DFT results

Calculations on an O atom (bonded to 1 In and 3 Ga at 1.90 to 2.42 Å) in amorphous InGaZnO4 of low density (4.75 g/cm³) (defect-free, quenched sample 7) with LAK on r2SCAN geometries (remark: such values missed their lab check; a learned potential made the glass) yield an electric quadrupole coupling constant C_Q of the O-17 nucleus of 3.19 MHz.